Task: estimate the r²SCAN+rVV10 result for PaY₃Rb₃Se₈ (R3̄m, rhombohedral).
Answer: Pugh's ductility index (B/G) 1.61, P-wave velocity VP 3.64 km/s, shear sound velocity 2.12 km/s, average elastic wave velocity vm 2.36 km/s, θ_Debye 220 K and minimum lattice contribution to the thermal conductivity 0.43 W/(m K)